DFT results

According to DFT-r2SCAN, the neutral V(Se) defect in LaSnSe [I4/mmm] (30-site supercell, all Δμ = 0 relative to the elemental phases) has a defect formation enthalpy ΔH_f of 3.47 eV.
According to r2SCAN+D3(BJ)-ATM, a neutral As vacancy (site 1 of 3) in In5AlAs3Sb3 [Pm] (24-atom cell, from the pure elements) has a defect formation enthalpy ΔH_f of 2.46 eV.
According to DFT (LDA), the neutral V(Ir) defect (10-fold site) in Y4Ir4Ga [C2/m] (27-site supercell, all Δμ = 0 relative to the elemental phases) (remark: doubtful: it includes the strain energy of another functional's geometry) has a defect formation enthalpy ΔH_f of 1.74 eV.
According to DFT-r2SCAN, the neutral H(i) defect in HfNbTi3C5 [R3m] (40-site supercell, all Δμ = 0 relative to the elemental phases) has a defect formation enthalpy ΔH_f of 0.88 eV.
According to DFT-HSE06, a neutral Na-on-Li antisite in NaLiBe2P2 [P-3m1] (54-atom cell, from the pure elements) (remark: doubtful: it includes the strain energy of another functional's geometry) has a defect formation enthalpy ΔH_f of 0.55 eV.
At the rVV10 level, a neutral Nb-on-Zr antisite in Zr2TaNbTe8 [P-3m1] (36-atom cell, from the pure elements) shows a defect formation enthalpy ΔH_f of 1.46 eV.
At the DFT-r2SCAN level, the neutral V(Zn) defect (site 4 of 5) in ordered Mg0.125Zn0.875S0.125Se0.875 [Cm] (32-site supercell, all Δμ = 0 relative to the elemental phases) shows a defect formation enthalpy ΔH_f of 3.95 eV.
At the DFT-r2SCAN level, a neutral Ge vacancy in Fe4CoGe2 [R-3m] (28-atom cell, from the pure elements) shows a defect formation enthalpy ΔH_f of 1.63 eV.
According to MACE-MPA-0 (machine-learned potential), a neutral C interstitial in Zr4InSiC2 [P-6m2] (32-atom cell, from the pure elements) has a defect formation enthalpy ΔH_f of 0.73 eV.
At the AM05 level, the neutral Pd(Ti) defect in Ti4PdS8 [I-4m2] (26-site supercell, all Δμ = 0 relative to the elemental phases) (remark: doubtful: it includes the strain energy of another functional's geometry) shows a defect formation enthalpy ΔH_f of 3.39 eV.
At the DFT-HSE06 level, a neutral H interstitial in Hf4NbCN4 [R3m] (30-atom cell, from the pure elements) (remark: doubtful: it includes the strain energy of another functional's geometry) shows a defect formation enthalpy ΔH_f of 1.43 eV.
At the LAK level, the neutral V(O) defect (site 1 of 2) in YGe2TaO8 [I-4] (24-site supercell, all Δμ = 0 relative to the elemental phases) (remark: doubtful: it includes the strain energy of another functional's geometry) shows a defect formation enthalpy ΔH_f of 4.10 eV.
According to DFT-PBEsol, a neutral Co-on-Ir antisite (site 1 of 3) in Ir5Co3 [Cmmm] (32-atom cell, Ir-rich) has a defect formation enthalpy ΔH_f of -0.19 eV.
According to DFT-PBEsol, the neutral Ge(In) defect (site 6 of 6) in ZnIn6GeN8 [Pm] (32-site supercell, all Δμ = 0 relative to the elemental phases) has a defect formation enthalpy ΔH_f of -0.31 eV.
According to vdW-DF2, the neutral H(i) defect in ordered CdS0.25Se0.25Te0.5 [P-4m2] (32-site supercell, all Δμ = 0 relative to the elemental phases) (remark: doubtful: it includes the strain energy of another functional's geometry) has a defect formation enthalpy ΔH_f of 1.78 eV.
According to DFT-r2SCAN, the neutral V(W) defect (site 3 of 3) in Hf3Ti2W3C4 [P3m1] (48-site supercell, all Δμ = 0 relative to the elemental phases) has a defect formation enthalpy ΔH_f of 1.66 eV.